{"compound": "calcite-type indium orthoborate", "system": "element: O", "method": "r2SCAN, harmonic", "one-dimensional root-mean-square displacement of oxygen at 298 K from r2SCAN [angstrom]": 0.078}